First-principles data

Formula & Symmetry & Theory & Result \\
\hline
Lu(NO3)(OH)2 & P21 & r²SCAN+rVV10 & avg. Bader charge (Lu) 2.28 e; avg. Bader charge (N) 0.91 e; avg. Bader charge (H) 0.60 e; avg. Bader charge (O) -0.88 e \\
yttrium nickel telluride Y$_{4}$NiTe & Pnma & DFT-r2SCAN & avg. Bader charge (Y) 1.09 e; avg. Bader charge (Ni) -2.56 e; avg. Bader charge (Te) -1.79 e \\
cerium iron iridium silicide Ce$_{2}$FeIr$_{3}$Si$_{4}$ & P$\bar{4}$m2 & DFT-r2SCAN & avg. Bader charge (Ce) 1.57 e; avg. Bader charge (Fe) -0.15 e; avg. Bader charge (Ir) -1.68 e; avg. Bader charge (Si) 0.51 e \\
Fr2AgBiCl6 & Fm-3m & r²SCAN+rVV10 & avg. Bader charge (Fr) 0.89 e; avg. Bader charge (Ag) 0.66 e; avg. Bader charge (Bi) 1.71 e; avg. Bader charge (Cl) -0.69 e \\
Ti-W-Ir compound Ti$_{4}$WIr$_{3}$ & I4/mmm & DFT-r2SCAN & avg. Bader charge (Ti) 1.48 e; avg. Bader charge (W) -0.76 e; avg. Bader charge (Ir) -1.72 e \\
Sr$_{2}$Pd$_{4}$GeAs$_{3}$ & P$\bar{4}$m2 & DFT-r2SCAN & avg. Bader charge (Sr) 1.43 e; avg. Bader charge (Pd) -0.44 e; avg. Bader charge (Ge) 0.09 e; avg. Bader charge (As) -0.39 e \\
CaYPt2Ga4 & Amm2 & DFT-r2SCAN & avg. Bader charge (Ca) 1.38 e; avg. Bader charge (Y) 1.73 e; avg. Bader charge (Pt) -1.61 e; avg. Bader charge (Ga) 0.03 e \\
lead actinium gallium oxide PbAc$_{3}$Ga$_{5}$O$_{14}$ & P321 & DFT-r2SCAN & avg. Bader charge (Pb) 2.16 e; avg. Bader charge (Ga) 1.91 e; avg. Bader charge (Ac) 2.36 e; avg. Bader charge (O) -1.34 e \\